Calculated properties

r2SCAN+DMFT at 600 K with J = 0.95 eV and a fixed double counting gives Fe5Si2B (I4/mcm) (j: 0.95, double counting: fixed, bands: r2scan, kelvin: 600) a magnetic ions' share of the states at the poorer edge of the gap by DMFT, taken as 0 if there is no gap or a wide band sets it of 0.00 %.

r2SCAN+DMFT at 600 K with U = 2.4 eV, J = 0.93 eV and a fixed double counting gives Y3Ni6Zn5 (Immm) (u: 2.4, j: 0.93, double counting: fixed, bands: r2scan, kelvin: 600) a magnetic ions' share of the states at the poorer edge of the gap by DMFT, taken as 0 if there is no gap or a wide band sets it of 0.00 %.

PBEsol+DMFT at 600 K with a fixed double counting gives Sc2Mn3Ir (C2/m) a magnetic ions' share of the states at the poorer edge of the gap by DMFT, taken as 0 if there is no gap or a wide band sets it of 0.00 %.

r2SCAN+DMFT at 600 K with a fixed double counting gives ScCoGa4 (Cmcm) (double counting: fixed, bands: r2scan, kelvin: 600) a magnetic ions' share of the states at the poorer edge of the gap by DMFT, taken as 0 if there is no gap or a wide band sets it of 0.00 %.